Within r2SCAN, TlCuF3 [P4/mmm] is found to have a cell volume per atom of 14 Å³/atom.

Within r2SCAN, Fe1 Ge1 Li1 [Pmmn] is found to have a calculated density of 5.21 g/cm3, an energy relative to competing phases of 77 meV per atom, an E$_{coh}$ per atom of 3.52 eV/atom and an electronic density of states at the Fermi level N(E$_{F}$) of 0.39 per eV per atom.

Within HSE06, Cs1 Cu1 I2 [I$\bar{4}$2d] is found to have a theoretical band gap of 2.8 eV.

Within PBEsol+U+V, LuCrO3 [Pnma] (element: Cr) is found to have an average Hubbard interaction ⟨U⟩ by the linear-response (LR) method of 6.35 eV, a metal–ligand Hubbard ⟨V⟩ (LR) of 0.88 eV and a PBEsol+U+V d-orbital weight at the VBM of 17 %.

Within HSE06, La1 S2 Tl1 [R$\bar{3}$m] is found to have a theoretical band gap of 2.6 eV.

Within r2SCAN, Mn1 Mo1 O6 Sr2 [R$\bar{3}$] is found to have a calculated density of 5.53 g/cm3, an energy relative to competing phases of 0 meV per atom and an E$_{coh}$ per atom of 5.63 eV/atom. As measured, Mn1 Mo1 O6 Sr2 ((NH4)3FeF6 type, Fm-3m) has a density of 5.516 g/cm³ (X-ray density).

Al2 Pd5 Y1 [I4/mmm] was studied in r2SCAN, where its cell volume per atom equals 16 Å³/atom.

Within r2SCAN, LiScGe2O6 [R-3] is found to have a magnetic moment per atom of 0.0 Bohr magnetons per atom.